DFT results

Formula; Functional; Closest Al(ads)–Ta(surf) contact [Å]; Minimum Al-Al bond length between adsorbate and surface [Å]; Closest N(ads)–Al(surf) contact [Å]; Adsorbate Al–C bond length [Å]; d(C–C) in the adsorbate [Å]; Adsorbate Al–N bond length [Å]
Al(N(CH3)2)(C2H5) adsorbed at the (110) face of Al3Ta with Al termination; rev-vdW-DF2; 2.72; 2.81; 2.01; 1.99; 1.54; 1.99